First-principles data

| Crystal | Symmetry | System | Functional | Calculated widest gap near the Fermi level [eV] | Calculated gap between filled and empty levels [eV] |
|---|---|---|---|---|---|
| Al2BP2As | P3m1 | Si-for-As substitution (next to 4 Al), 1 out of 8 | r²SCANh | 0.513 | 0.000 |